Computed values

compound  symmetry  method  surface formation energy [J m-2]
B2 GaCo(221)  -  r2SCAN meta-GGA  1.8
MoTi$_{2}$Hf(311)  F$\bar{4}$3m  DFT (PBEsol)  2.1